Computed values

r²SCAN with spin–orbit coupling predicts that Sr4BiAsO (I4mm, no. 107) has an a-axis Seebeck coefficient α_a (undoped, T = 600 K) of -68 μV K⁻¹, an a-axis Seebeck coefficient α_a (undoped, T = 900 K) of -72 μV K⁻¹, an intrinsic Seebeck coefficient along the c axis at 600 K of -932 μV K⁻¹ and an intrinsic Seebeck coefficient along the c axis at 900 K of -604 μV K⁻¹. r²SCAN with spin–orbit coupling gives rock-salt BaTe (Fm-3m) an intrinsic Seebeck coefficient at 900 K of -305 μV K⁻¹.